Computed values

With TASK on r²SCAN geometries, we obtain for hexagonal GaN (P63mc) with Y substituting for 6.25% of the Ga atoms (2.7×10²¹ cm⁻³) (periodic neutral impurities, r2SCAN lattice of the undoped host, spin-orbit coupling neglected) (remark: not checked against measurements) a mean energy of the Y d level in the conduction band relative to the VBM of 6.57 eV, a lower edge of the Y d level in the conduction band relative to the VBM of 5.59 eV, an upper edge of the Y d level in the conduction band relative to the VBM of 7.70 eV, an occupied fraction of the conduction-band yttrium d level of 0.0 % and a proportion of the yttrium d level in the conduction band residing on yttrium of 36 %.